Computed values

monoclinic cobalt(II) metaphosphate (CoP2O6) [C2/c] / r2SCAN+U / average phonon frequency of the Co atoms 204 cm^-1 / average phonon frequency of the P atoms 642 cm^-1 / average phonon frequency of the O atoms 532 cm^-1
rhombohedral Sr4HfO6 [R-3c] / r²SCAN / average phonon frequency of the Sr atoms 140 cm^-1 / average phonon frequency of the Hf atoms 161 cm^-1 / average phonon frequency of the O atoms 356 cm^-1
monoclinic CaMn2Bi2 [P2_1/m] / r²SCAN / average phonon frequency of the Ca atoms 145 cm^-1 / average phonon frequency of the Mn atoms 132 cm^-1 / average phonon frequency of the Bi atoms 74 cm^-1
trigonal NiS2O6F2 [P-3] / r2SCAN+U+rVV10 / average phonon frequency of the Ni atoms 217 cm^-1 / average phonon frequency of the S atoms 696 cm^-1 / average phonon frequency of the O atoms 536 cm^-1 / average phonon frequency of the F atoms 365 cm^-1
orthorhombic Sc3GeS2 [Immm] / r²SCAN / average phonon frequency of the Sc atoms 198 cm^-1 / average phonon frequency of the Ge atoms 189 cm^-1 / average phonon frequency of the S atoms 251 cm^-1
tetragonal ErCu2Ge2 [I4/mmm] / r²SCAN / average phonon frequency of the Er atoms 92 cm^-1 / average phonon frequency of the Cu atoms 148 cm^-1 / average phonon frequency of the Ge atoms 184 cm^-1
rhombohedral Y3Ag2Al7 [R-3m] / r²SCAN / average phonon frequency of the Y atoms 138 cm^-1 / average phonon frequency of the Ag atoms 107 cm^-1 / average phonon frequency of the Al atoms 251 cm^-1
rhombohedral K4ZnP2 [R-3m] / r2SCAN+rVV10 / average phonon frequency of the K atoms 103 cm^-1 / average phonon frequency of the Zn atoms 145 cm^-1 / average phonon frequency of the P atoms 198 cm^-1
monoclinic thallous chromate (Tl2CrO4) [C2/m] / r²SCAN / average phonon frequency of the Tl atoms 45 cm^-1 / average phonon frequency of the Cr atoms 432 cm^-1 / average phonon frequency of the O atoms 392 cm^-1
trigonal CuCoGaF6 [P-31c] / r2SCAN+U / average phonon wavenumber 260 cm^-1 / Debye characteristic temperature from the first moment of the phonon spectrum 499 K / width of the widest forbidden frequency range between phonon bands 9 cm^-1 / vibrational zero-point energy 48.4 meV atom⁻¹ / isochoric specific heat capacity (298 K) 0.628 J g⁻¹ K⁻¹
Ba2BiInSe5 [Cmc21] / r2SCAN+rVV10 / average phonon frequency of the Ba atoms 84 cm^-1 / average phonon frequency of the Bi atoms 78 cm^-1 / average phonon frequency of the In atoms 122 cm^-1 / average phonon frequency of the Se atoms 124 cm^-1
tetragonal SrCaGa2N2 [P4mm] / r²SCAN / average phonon frequency of the Sr atoms 155 cm^-1 / average phonon frequency of the Ca atoms 186 cm^-1 / average phonon frequency of the Ga atoms 142 cm^-1 / average phonon frequency of the N atoms 410 cm^-1
orthorhombic In(SeO3)Cl [Pbca] / r2SCAN+rVV10 / average phonon frequency of the In atoms 154 cm^-1 / average phonon frequency of the Se atoms 263 cm^-1 / average phonon frequency of the Cl atoms 178 cm^-1 / average phonon frequency of the O atoms 429 cm^-1
tetragonal Cs2YbCl4 [I4/mmm] / r2SCAN+rVV10 / average phonon frequency of the Cs atoms 51 cm^-1 / average phonon frequency of the Yb atoms 92 cm^-1 / average phonon frequency of the Cl atoms 132 cm^-1
half-Heusler niobium iron antimonide / r²SCAN / average phonon frequency of the Nb atoms 192 cm^-1 / average phonon frequency of the Fe atoms 255 cm^-1 / average phonon frequency of the Sb atoms 168 cm^-1
rhombohedral Sr4PdO6 [R-3c] / r²SCAN / average phonon frequency of the Sr atoms 146 cm^-1 / average phonon frequency of the Pd atoms 253 cm^-1 / average phonon frequency of the O atoms 373 cm^-1
K3NpO4(OH)2·2H2O [P21/c] / r²SCAN / average phonon frequency of the K atoms 126 cm^-1 / average phonon frequency of the Np atoms 160 cm^-1 / average phonon frequency of the O atoms 364 cm^-1 / average phonon frequency of the H atoms 1683 cm^-1
monoclinic BiIn2SbTe4 [P2/m] / r2SCAN+rVV10 / average phonon wavenumber 76 cm^-1 / Debye characteristic temperature from the first moment of the phonon spectrum 146 K / width of the widest forbidden frequency range between phonon bands 0 cm^-1 / vibrational zero-point energy 14.1 meV atom⁻¹ / isochoric specific heat capacity (298 K) 0.184 J g⁻¹ K⁻¹
Li7TaO6 [R3] / r²SCAN / average phonon frequency of the Li atoms 442 cm^-1 / average phonon frequency of the Ta atoms 172 cm^-1 / average phonon frequency of the O atoms 425 cm^-1
orthorhombic HgBeSe2 [Pna2_1] / r²SCAN / average phonon frequency of the Hg atoms 62 cm^-1 / average phonon frequency of the Be atoms 439 cm^-1 / average phonon frequency of the Se atoms 156 cm^-1
cubic Ca6Sn2NH [Fm-3m] / r²SCAN / average phonon frequency of the Ca atoms 172 cm^-1 / average phonon frequency of the Sn atoms 92 cm^-1 / average phonon frequency of the N atoms 410 cm^-1 / average phonon frequency of the H atoms 726 cm^-1
monoclinic lithium hexahydroxostannate (Li2Sn(OH)6) [P2_1/c] / r²SCAN / average phonon frequency of the Li atoms 415 cm^-1 / average phonon frequency of the Sn atoms 195 cm^-1 / average phonon frequency of the O atoms 417 cm^-1 / average phonon frequency of the H atoms 1680 cm^-1
rhombohedral CaSc(BO3)2 [R-3] / r²SCAN / average phonon wavenumber 468 cm^-1 / Debye characteristic temperature from the first moment of the phonon spectrum 897 K / width of the widest forbidden frequency range between phonon bands 246 cm^-1 / vibrational zero-point energy 87.0 meV atom⁻¹ / isochoric specific heat capacity (298 K) 0.838 J g⁻¹ K⁻¹
rhombohedral PtSc6O12 [R-3] / r²SCAN / average phonon wavenumber 362 cm^-1 / Debye characteristic temperature from the first moment of the phonon spectrum 695 K / width of the widest forbidden frequency range between phonon bands 21 cm^-1 / vibrational zero-point energy 67.4 meV atom⁻¹ / isochoric specific heat capacity (298 K) 0.551 J g⁻¹ K⁻¹